Computed values

G₀W₀@r2SCAN (with r2SCAN's spin-orbit coupling added) run on SrSiH6 (R-3) finished: computed spin-orbit-corrected G0W0 minimum direct gap = 5.27 eV, computed direct QP gap minus fundamental QP gap (G_0W_0, SOC included) = 0.98 eV
G₀W₀@r2SCAN (with r2SCAN's spin-orbit coupling added) run on barium tellurite (P21/m) finished: computed spin-orbit-corrected G0W0 minimum direct gap = 4.90 eV, computed direct QP gap minus fundamental QP gap (G_0W_0, SOC included) = 0.04 eV
G₀W₀@r2SCAN (with r2SCAN's spin-orbit coupling added) run on NaTlO (C2/m) finished: computed spin-orbit-corrected G0W0 minimum direct gap = 2.26 eV, computed direct QP gap minus fundamental QP gap (G_0W_0, SOC included) = 0.56 eV
G₀W₀@r2SCAN (with r2SCAN's spin-orbit coupling added) run on CsNaO (Pmn21) finished: computed spin-orbit-corrected G0W0 minimum direct gap = 3.46 eV, computed direct QP gap minus fundamental QP gap (G_0W_0, SOC included) = 0.06 eV
G₀W₀@r2SCAN (with r2SCAN's spin-orbit coupling added) run on KZnP (P63/mmc) finished: computed spin-orbit-corrected G0W0 minimum direct gap = 1.98 eV, computed direct QP gap minus fundamental QP gap (G_0W_0, SOC included) = 0.00 eV
G₀W₀@r2SCAN (with r2SCAN's spin-orbit coupling added) run on TlBiMo2O8 (I222) finished: computed spin-orbit-corrected G0W0 minimum direct gap = 3.86 eV, computed direct QP gap minus fundamental QP gap (G_0W_0, SOC included) = 0.00 eV
G₀W₀@r2SCAN (with r2SCAN's spin-orbit coupling added) run on BaAl2Se4 (P4/nbm) finished: computed spin-orbit-corrected G0W0 minimum direct gap = 4.77 eV, computed direct QP gap minus fundamental QP gap (G_0W_0, SOC included) = 0.11 eV
G₀W₀@r2SCAN (with r2SCAN's spin-orbit coupling added) run on K2GeAs2 (Ibam) finished: computed spin-orbit-corrected G0W0 minimum direct gap = 2.09 eV, computed direct QP gap minus fundamental QP gap (G_0W_0, SOC included) = 0.12 eV
G₀W₀@r2SCAN (with r2SCAN's spin-orbit coupling added) run on HgAl2O4 (Fd-3m) finished: computed spin-orbit-corrected G0W0 minimum direct gap = 3.58 eV, computed direct QP gap minus fundamental QP gap (G_0W_0, SOC included) = 0.00 eV
G₀W₀@r2SCAN (with r2SCAN's spin-orbit coupling added) run on CsGaSbBr7 (P21/m) finished: computed spin-orbit-corrected G0W0 minimum direct gap = 4.63 eV, computed direct QP gap minus fundamental QP gap (G_0W_0, SOC included) = 0.19 eV
G₀W₀@r2SCAN (with r2SCAN's spin-orbit coupling added) run on KScTe2 (R-3m) finished: computed spin-orbit-corrected G0W0 minimum direct gap = 2.44 eV, computed direct QP gap minus fundamental QP gap (G_0W_0, SOC included) = 0.61 eV
G₀W₀@r2SCAN (with r2SCAN's spin-orbit coupling added) run on cesium triiodogermanate (Amm2) finished: computed spin-orbit-corrected G0W0 minimum direct gap = 1.29 eV, computed direct QP gap minus fundamental QP gap (G_0W_0, SOC included) = 0.00 eV
G₀W₀@r2SCAN (with r2SCAN's spin-orbit coupling added) run on KGeSiH (P3m1) finished: computed spin-orbit-corrected G0W0 minimum direct gap = 1.91 eV, computed direct QP gap minus fundamental QP gap (G_0W_0, SOC included) = 0.06 eV